Calculated properties

Task: estimate the harmonic transition-state theory on r²SCAN+rVV10//rev-vdW-DF2 result for the reaction Al(CH2CHCH2)(CH3)* → Al(CH2CHCH2)* + CH3* on Al/Co-terminated CoAl(110) (remark: the same calculation in rev-vdW-DF2 missed its lab check on barriers; the slab's lower magnetic state isn't used).
Answer: lg(k_fwd/s⁻¹) at 200 °C 4.2, lg(k_fwd/s⁻¹) at 300 °C 5.4, lg(k_fwd/s⁻¹) at 400 °C 6.2 and log10 of the backward rate constant in site⁻¹ s⁻¹ at 300 °C and unit coverages 5.7

Q: What does harmonic transition-state theory on optB88-vdW//rev-vdW-DF2 give for RuCl2(CO)3_ads + SiH3_ads → RuCl(CO)3_ads + SiH3Cl_ads over Ru(0001) (remark: the same calculation in rev-vdW-DF2 missed its lab check on barriers; only an estimate, as no saddle converged; a reactant or product has no intact minimum)?
A: The log10 k_fwd (s⁻¹ per site, unit coverages) at 200 °C is 1.9, the log10 k_fwd (s⁻¹ per site, unit coverages) at 300 °C is 3.6 and the log10 k_fwd (s⁻¹ per site, unit coverages) at 400 °C is 4.9.

Q: What does harmonic transition-state theory on optB88-vdW//rev-vdW-DF2 give for the surface reaction SiF4(a) → SiF3(a) + F(a) on the Si termination of tetragonal MoSi2(112) in the presence of 14.5 preadsorbed F atoms per nm² (1.24 nm² cell) (remark: the same calculation in rev-vdW-DF2 missed its lab check on clean surfaces' barriers; the surface itself rearranges; the layer rearranges into a lower form than its reference; the layer has a lower arrangement that the search missed; counts from the reactant's rearranged layer; the top may be too high, as its layer is in a higher form than the reactant's; may include a further rebuilding of the surface; only an estimate, as no saddle converged)?
A: The lg(k_fwd/s⁻¹) at 200 °C is -24.7, the lg(k_fwd/s⁻¹) at 300 °C is -18.5 and the lg(k_fwd/s⁻¹) at 400 °C is -14.2.

Task: estimate the harmonic transition-state theory on r²SCAN+rVV10//rev-vdW-DF2 result for the reaction CNH2* → CNH* + H* on Si-terminated NiSi2(111) (remark: the same calculation in rev-vdW-DF2 missed its lab check on barriers).
Answer: lg(k_fwd/s⁻¹) at 200 °C 6.6, lg(k_fwd/s⁻¹) at 300 °C 7.7, lg(k_fwd/s⁻¹) at 400 °C 8.5 and log10 of the backward rate constant in site⁻¹ s⁻¹ at 300 °C and unit coverages 4.3

Q: What does harmonic transition-state theory on RPBE//rev-vdW-DF2 give for the decomposition of surface-bound CHNH to surface-bound CNH and hydrogen adatom on Mo(110)?
A: The lg(k_fwd/s⁻¹) at 200 °C is 2.8, the lg(k_fwd/s⁻¹) at 300 °C is 4.7, the lg(k_fwd/s⁻¹) at 400 °C is 6.0 and the log10 of the backward rate constant in site⁻¹ s⁻¹ at 300 °C and unit coverages is 3.6.

Q: What does harmonic transition-state theory on rev-vdW-DF2 give for the reaction Ir(Cp)* + H* → Ir* + CpH* on Si-terminated IrSi(011) (axes b < a < c) (remark: this method missed its lab check on barriers; only an estimate, as no saddle converged)?
A: The log10 k_fwd (s⁻¹ per site, unit coverages) at 200 °C is -13.6, the log10 k_fwd (s⁻¹ per site, unit coverages) at 300 °C is -9.2, the log10 k_fwd (s⁻¹ per site, unit coverages) at 400 °C is -6.1 and the log10 of the backward rate constant in site⁻¹ s⁻¹ at 300 °C and unit coverages is 1.3.

Q: What does harmonic transition-state theory on RPBE//rev-vdW-DF2 give for CH3CH2OH* + Cl* -> CH3CH2O* + HCl* on Rh (111) (remark: a lower path, on which other bonds change too, may exist)?
A: The log10 k_fwd (s⁻¹ per site, unit coverages) at 200 °C is -0.3, the log10 k_fwd (s⁻¹ per site, unit coverages) at 300 °C is 2.3, the log10 k_fwd (s⁻¹ per site, unit coverages) at 400 °C is 4.1 and the log10 of the backward rate constant in site⁻¹ s⁻¹ at 300 °C and unit coverages is 11.1.

Q: What does harmonic transition-state theory on r²SCAN+rVV10//rev-vdW-DF2 give for the CH2NH2* → CH2* + NH2* step on the Al-terminated (110) facet of γ-TiAl (remark: the same calculation in rev-vdW-DF2 missed its lab check on barriers; the slab's lower magnetic state isn't used)?
A: The lg(k_fwd/s⁻¹) at 200 °C is 5.6, the lg(k_fwd/s⁻¹) at 300 °C is 7.0, the lg(k_fwd/s⁻¹) at 400 °C is 7.9 and the log10 of the backward rate constant in site⁻¹ s⁻¹ at 300 °C and unit coverages is -4.9.